HfBe$_2$ (P6/mmm) was studied in LAK, where its density of states within about 0.2 eV of the Fermi level equals 0.464 states/eV per atom and its mean Fermi velocity equals 6.025 10⁵ m/s. Within vdW-DF-cx, Al$_3$Cu$_2$ (P-3m1) (+0.8% uniaxial strain parallel to [1-100]) is found to have a density of states within about 0.2 eV of the Fermi level of 0.287 states/eV per atom, an energy relative to the unstrained cell of 0.328 meV/atom and a uniaxial stress, positive in tension of 0.813 GPa. Within r2SCAN meta-GGA, In$_4$AuPd$_5$ (P4/mmm) (biaxially strained by +3% in the (100) plane, cell otherwise fixed) is found to have a computed band gap of 0.00 eV. BiAuOS (Cmme) was studied in r2SCAN meta-GGA, where its reflectance at 589 nm equals 34.78 %, its refractive index at 589 nm equals 3.699, its extinction coefficient at 589 nm equals 0.777, its refractive index at 193 nm equals 1.500 and its extinction coefficient at 193 nm equals 2.199.